Simulation summary

Formula  System  Theory  Remark  Result
a-InGaZnO4 obtained at a quenching rate of 270 K ps⁻¹  O atom (bonded to 2 In and 1 Zn; 2.88 Å from the defect) at an O vacancy (charge 0; the missing O was bonded to 2 In and 1 Ga; nearest metals In at 1.7 Å, In at 1.8 Å, Ga at 2.4 Å, Ga at 3.5 Å and In at 3.7 Å)  r²SCAN  not checked against measurements; a learned potential made the glass; includes a lasting rearrangement of the glass; with the core hole its sign may differ  initial-state O 1s binding-energy shift (relative to its element's mean in the defect-free film) -0.32 eV; initial-state O 1s binding-energy shift (relative to the same atom without the defect) 0.07 eV
amorphous indium zinc oxide with an atomic In:Zn ratio of 1:1  O atom (neighbours Zn at 1.97 Å (which has 3 O), In at 2.08 Å (5 O), In at 2.11 Å (5 O), Zn at 2.30 Å (5 O); 2.43 Å from the defect) at an O vacancy holding one H (charge +1; as H on metal; the missing O was bonded to 1 In and 3 Zn; nearest metals Zn at 1.9 Å, Zn at 2.0 Å, Zn at 2.1 Å, Zn at 2.7 Å and In at 3.0 Å)  r²SCAN  not checked against measurements; a learned potential made the glass; includes a lasting rearrangement of the glass; without the cell's charged background, about 0.2 eV higher per unit of positive charge; with the core hole its sign may differ  initial-state O 1s binding-energy shift (relative to its element's mean in the defect-free film) 0.38 eV; initial-state O 1s binding-energy shift (relative to the same atom without the defect) 0.31 eV
amorphous indium gallium oxide with an atomic In:Ga ratio of 1:5  O atom (bonded to 1 In and 2 Ga; to 2 In and 1 Ga without the defect; 3.92 Å from the defect) at an O vacancy holding one H (charge -1; as H on metal; the missing O was bonded to 3 Ga; nearest metals Ga at 2.1 Å, Ga at 2.2 Å, Ga at 2.3 Å, Ga at 3.1 Å and Ga at 3.7 Å)  r²SCAN  not checked against measurements; a learned potential made the glass; metals trap two of the electrons, and in HSE06 such forms are almost never as stable as charge +1; includes a lasting rearrangement of the glass; without the cell's charged background, about 0.2 eV higher per unit of positive charge; with the core hole its sign may differ  initial-state O 1s binding-energy shift (relative to its element's mean in the defect-free film) -0.42 eV; initial-state O 1s binding-energy shift (relative to the same atom without the defect) 0.28 eV
amorphous Ga2O3  O atom (bonded to 3 Ga; 3.35 Å from the defect) at an O vacancy holding two H (charge +2; as one H on metal and a hydroxyl; the missing O was bonded to 3 Ga; nearest metals Ga at 1.8 Å, Ga at 1.9 Å, Ga at 2.4 Å, Ga at 3.1 Å and Ga at 3.5 Å)  r²SCAN  not checked against measurements; a learned potential made the glass; without the cell's charged background, about 0.2 eV higher per unit of positive charge; with the core hole its sign may differ  initial-state O 1s binding-energy shift (relative to its element's mean in the defect-free film) 0.10 eV; initial-state O 1s binding-energy shift (relative to the same atom without the defect) -0.05 eV
amorphous InGaZnO_x (In/Ga/Zn molar ratio 4/2/3)  O atom (neighbours Ga at 1.81 Å (which has 4 O), Zn at 2.05 Å (4 O), In at 2.14 Å (6 O)), quenched, defect-free, sample ID 4  r²SCAN  not checked against measurements; a learned potential made the glass  initial-state O 1s binding-energy shift (relative to its element's mean in the defect-free film) -0.24 eV
amorphous InGaZnO_x (In/Ga/Zn molar ratio 1/1/4)  O atom (bonded to 3 In and 1 Zn; 2.84 Å from the defect) at an O vacancy (charge +2; the missing O was bonded to 1 In, 1 Ga and 2 Zn; nearest metals Zn at 1.7 Å, Zn at 2.1 Å, Ga at 2.3 Å, In at 2.7 Å and Zn at 3.1 Å)  r²SCAN  not checked against measurements; a learned potential made the glass; without the cell's charged background, about 0.2 eV higher per unit of positive charge; with the core hole its sign may differ  initial-state O 1s binding-energy shift (relative to its element's mean in the defect-free film) -0.04 eV; initial-state O 1s binding-energy shift (relative to the same atom without the defect) 0.17 eV
amorphous InGaZnO_x (In/Ga/Zn molar ratio 3/1/2)  O atom (bonded to 3 In and 1 Zn; 3.99 Å from the defect) at an O vacancy (charge 0; the missing O was bonded to 1 In, 1 Ga and 2 Zn; nearest metals Ga at 1.7 Å, In at 1.9 Å, Zn at 2.4 Å, Zn at 2.9 Å and Zn at 2.9 Å)  r²SCAN  not checked against measurements; a learned potential made the glass; includes a lasting rearrangement of the glass; with the core hole its sign may differ  initial-state O 1s binding-energy shift (relative to its element's mean in the defect-free film) 0.51 eV; initial-state O 1s binding-energy shift (relative to the same atom without the defect) 0.29 eV
amorphous InGaZnO_x (In/Ga/Zn molar ratio 1/1/2)  O atom (bonded to 2 Ga and 1 Zn; 3.73 Å from the defect) at interstitial H (charge +1; as a hydroxyl; nearest metals Zn at 2.6 Å, In at 2.6 Å, In at 2.8 Å, Zn at 2.8 Å and Ga at 3.0 Å)  r²SCAN  not checked against measurements; a learned potential made the glass; without the cell's charged background, about 0.2 eV higher per unit of positive charge; with the core hole its sign may differ  initial-state O 1s binding-energy shift (relative to its element's mean in the defect-free film) -0.11 eV; initial-state O 1s binding-energy shift (relative to the same atom without the defect) 0.12 eV
amorphous In-Ga-Zn oxide (In:Ga:Zn = 2:1:1)  O atom (bonded to 2 In and 1 Ga; 3.27 Å from the defect) at interstitial H (charge -1; as H on metal; nearest metals In at 1.8 Å, Ga at 2.4 Å, In at 2.6 Å, In at 3.2 Å and Zn at 3.4 Å)  r²SCAN  not checked against measurements; a learned potential made the glass; usually not the lowest form at this charge; includes a lasting rearrangement of the glass; without the cell's charged background, about 0.2 eV higher per unit of positive charge; with the core hole its sign may differ  initial-state O 1s binding-energy shift (relative to its element's mean in the defect-free film) -0.44 eV; initial-state O 1s binding-energy shift (relative to the same atom without the defect) -0.13 eV
amorphous InGaZnO_x (In/Ga/Zn molar ratio 5/1/3)  O atom (bonded to 3 In and 1 Zn; 2.56 Å from the defect) at an O vacancy holding one H (charge -1; as H on metal; the missing O was bonded to 2 In, 1 Ga and 1 Zn; nearest metals In at 1.8 Å, In at 1.9 Å, In at 2.7 Å, In at 3.3 Å and Ga at 3.6 Å)  r²SCAN  not checked against measurements; a learned potential made the glass; it may ionize in a larger cell; metals trap two of the electrons, and in HSE06 such forms are almost never as stable as charge +1; without the cell's charged background, about 0.2 eV higher per unit of positive charge; with the core hole its sign may differ  initial-state O 1s binding-energy shift (relative to its element's mean in the defect-free film) 0.00 eV; initial-state O 1s binding-energy shift (relative to the same atom without the defect) -0.08 eV
amorphous In2O3  O atom (bonded to 4 In; 3.29 Å from the defect) at an O vacancy (charge 0; the missing O was bonded to 3 In; nearest metals In at 1.5 Å, In at 2.0 Å, In at 2.3 Å, In at 3.4 Å and In at 3.6 Å)  r²SCAN  not checked against measurements; a learned potential made the glass; it may ionize in a larger cell; with the core hole its sign may differ  initial-state O 1s binding-energy shift (relative to its element's mean in the defect-free film) 0.25 eV; initial-state O 1s binding-energy shift (relative to the same atom without the defect) 0.11 eV
amorphous InGaZnO_x (In/Ga/Zn molar ratio 1/2/1)  O atom (bonded to 2 Ga and 1 Zn; 3.94 Å from the defect) at an O vacancy holding one H (charge +1; as H on metal; the missing O was bonded to 1 In, 1 Ga and 1 Zn; nearest metals Ga at 1.7 Å, Zn at 1.9 Å, In at 2.9 Å, Zn at 3.5 Å and Ga at 3.5 Å)  r²SCAN  not checked against measurements; a learned potential made the glass; includes a lasting rearrangement of the glass; without the cell's charged background, about 0.2 eV higher per unit of positive charge; with the core hole its sign may differ  initial-state O 1s binding-energy shift (relative to its element's mean in the defect-free film) 0.13 eV; initial-state O 1s binding-energy shift (relative to the same atom without the defect) -0.10 eV